DFT results

[ωB97M-V//ωB97X-D3(BJ)] the gas-phase dissociation GeCl3(NHtBu)⁻ → GeCl2(NHtBu)⁻ + Cl (remark: not checked against measurements): ΔE_diss(0 K) = 2.10 eV
[ωB97M-V//ωB97X-D3(BJ)] gas-phase dissociation GaCl2(NMe3)⁺ → GaCl(NMe3) + Cl⁺ (remark: not checked against measurements): ΔE_diss(0 K) = 9.30 eV
[ωB97M-V//ωB97X-D3(BJ)] the gas-phase dissociation RuCl(CO)3⁺ → RuCl(CO)2 + CO⁺ (remark: not checked against measurements): ΔE_diss(0 K) = 7.32 eV
[ωB97M-V//ωB97X-D3(BJ)] gas-phase dissociation AsMe2(SMe)⁻ → AsMe2⁻ + SMe (remark: not checked against measurements; the ion is at best metastable): ΔE_diss(0 K) = 1.73 eV
[ωB97M-V//ωB97X-D3(BJ)] the gas-phase dissociation CH3CCl3⁻ (in loosely held pieces) → CCl3 + CH3⁻, parent molecule: 1,1,1-trichloroethane (remark: not checked against measurements): ΔE_diss(0 K) = 4.46 eV
[ωB97M-V//ωB97X-D3(BJ)] gas-phase dissociation IrCp(CO)(NMe3)⁺ → IrCp(NMe3) + CO⁺ (remark: not checked against measurements): ΔE_diss(0 K) = 11.05 eV
[ωB97M-V//ωB97X-D3(BJ)] gas-phase dissociation IrCp(CO)(PF3)⁺ → Ir(CO)(PF3)⁺ + Cp (remark: not checked against measurements): ΔE_diss(0 K) = 5.06 eV
[ωB97M-V//ωB97X-D3(BJ)] the gas-phase dissociation TiF⁻ → Ti + F⁻ (remark: not checked against measurements; a ground state's spin is unsure): ΔE_diss(0 K) = 3.37 eV
[ωB97M-V//ωB97X-D3(BJ)] the gas-phase dissociation TaF5(py)⁻ → TaF4(py)⁻ + F, py: pyridine (remark: not checked against measurements; a ground state's spin is unsure; spin-contaminated): ΔE_diss(0 K) = 6.51 eV
[ωB97M-V//ωB97X-D3(BJ)] gas-phase dissociation AlH2(NHMe)⁺ → AlH2⁺ + NHMe (remark: not checked against measurements): ΔE_diss(0 K) = 2.71 eV
[ωB97M-V//ωB97X-D3(BJ)] bond cleavage in isolated Ta(NH2)5⁻ giving Ta(NH2)4⁻ + NH2 (remark: not checked against measurements): ΔE_diss(0 K) = 3.84 eV
[ωB97M-V//ωB97X-D3(BJ)] the gas-phase dissociation RhF(OH)⁻ → RhF⁻ + OH (remark: not checked against measurements; a ground state's spin is unsure): ΔE_diss(0 K) = 4.41 eV
[ωB97M-V//ωB97X-D3(BJ)] gas-phase dissociation ZnMe(OSiMe3)⁺ → Zn(OSiMe3)⁺ (rearranged) + CH3 (remark: not checked against measurements): ΔE_diss(0 K) = 0.56 eV
[ωB97M-V//ωB97X-D3(BJ)] gas-phase dissociation Al(OMe)⁺ → Al⁺ + OCH3 (remark: not checked against measurements): ΔE_diss(0 K) = 1.89 eV
[ωB97M-V//ωB97X-D3(BJ)] gas-phase fragmentation reaction [CF3CF2CHF2]⁺ → [CHF2]⁺ + C2F5, parent molecule: 1,1,1,2,2,3,3-heptafluoropropane (remark: not checked against measurements): ΔE_diss(0 K) = 0.80 eV
[ωB97M-V//ωB97X-D3(BJ)] the gas-phase dissociation ZrO2⁺ → ZrO⁺ + O (remark: not checked against measurements): ΔE_diss(0 K) = 4.09 eV
[ωB97M-V//ωB97X-D3(BJ)] the gas-phase dissociation ZnMe(OH)⁺ → ZnMe⁺ + OH (remark: not checked against measurements): ΔE_diss(0 K) = 1.47 eV
[ωB97M-V//ωB97X-D3(BJ)] dissociation of gas-phase RhOF⁺ into RhO⁺ and F (remark: not checked against measurements): ΔE_diss(0 K) = 2.40 eV
[ωB97M-V//ωB97X-D3(BJ)] dissociation of gas-phase WOF4(AsH3)⁺ into WF4(AsH3)⁺ and O (remark: not checked against measurements): ΔE_diss(0 K) = 5.00 eV
[ωB97M-V//ωB97X-D3(BJ)] the gas-phase dissociation AlCl3(NH3)⁻ → AlCl2(NH3)⁻ (as loosely held pieces) + Cl (remark: not checked against measurements): ΔE_diss(0 K) = 4.13 eV
[ωB97M-V//ωB97X-D3(BJ)] gas-phase fragmentation reaction [FeF(CO)3]⁺ → [CO]⁺ + FeF(CO)2 (remark: not checked against measurements; a ground state's spin is unsure): ΔE_diss(0 K) = 7.55 eV
[ωB97M-V//ωB97X-D3(BJ)] gas-phase reaction SiH2ClBr⁻ → SiH2Br⁻ + Cl (remark: not checked against measurements): ΔE_diss(0 K) = 3.12 eV
[ωB97M-V//ωB97X-D3(BJ)] gas-phase dissociation Hf(MeCp)(NMe2)2⁺ → Hf(MeCp)(NMe2) + NMe2⁺ (remark: not checked against measurements; a ground state's spin is unsure; spin-contaminated; the ion is taken intact, though it has a lower isomer): ΔE_diss(0 K) = 7.54 eV
[ωB97M-V//ωB97X-D3(BJ)] the gas-phase dissociation MgH(OEt)⁺ → MgH⁺ + OEt (remark: not checked against measurements; a structure keeps a stray imaginary mode): ΔE_diss(0 K) = 2.08 eV